Crystal; Symmetry; Functional; Average volume per atom [A^3/atom]
Mg8Cd7Sn16GeP32; P1, No. 1; HSEsol; 25